{"compound": "Al2SeSi", "space_group": "I-42d, tetragonal", "method": "DFT-PBEsol", "hole eff. mass (directional harmonic avg.) [m₀]": 0.556, "Voigt–Reuss–Hill shear modulus [GPa]": 31.13, "Hill-averaged Young's modulus [GPa]": 80.25, "C11 [GPa]": 89.63, "C12 [GPa]": 51.66, "C13 [GPa]": 48.03}
{"compound": "Cu4Ge2S2Se3Te", "space_group": "P1, triclinic", "method": "PET-OMat-S (machine-learned potential)", "bulk modulus K [GPa]": 61}
{"compound": "Al3Hf2Pd", "space_group": "P6_3/mmc, hexagonal", "method": "DFT-r2SCAN", "a-axis length [angstrom]": 5.297, "c [angstrom]": 8.330}
{"compound": "LaCuS2", "space_group": "Pnma", "system": "(100) surface, 7.2 Å film", "method": "r2SCAN+SOC", "computed energy gap [eV]": 2.1}
{"compound": "La4SbP2Se", "space_group": "P2/m", "method": "r2SCAN+D4", "density of states within about 0.4 eV of the Fermi energy [states/eV per atom]": 0.303}
{"compound": "Si2V", "space_group": "I4/mmm, tetragonal", "system": "Sn_Si defect, 1 in 18", "method": "r2SCAN+SOC", "density of states within about 0.4 eV of the Fermi energy [states/eV per atom]": 0.411}
{"compound": "AsHg2K2Sb(11-20)", "space_group": "P3m1, trigonal", "system": "9.3 Å film", "method": "DFT-HSE06", "computed lowest direct bandgap [eV]": 1.462}
{"compound": "BaCdOPo", "space_group": "P63mc", "system": "(11-20) surface, 11.1 Å film", "method": "HISS", "computed lowest direct bandgap [eV]": 2.469}
{"compound": "CoRuScZr(110)", "space_group": "F-43m, cubic", "system": "4.5 Å film", "method": "DFT-PBEsol", "computed energy gap [eV]": 0.0}
{"compound": "Ba2LaO6Rh(110)", "space_group": "Fm-3m, cubic", "system": "12.0 Å film", "method": "DFT-r2SCAN", "surface energy [J/m^2]": 1.1}
{"compound": "CoH6LiNa2(11-20)", "space_group": "P-3m1, trigonal", "system": "10.0 Å film", "method": "DFT-r2SCAN", "IP [eV]": 4.5}
{"compound": "IScTe", "space_group": "Pmmn, orthorhombic", "system": "2D sheet, 1 layer", "method": "HISS", "computed lowest direct bandgap [eV]": 1.925, "hole eff. mass (directional harmonic avg.) [m₀]": 0.268}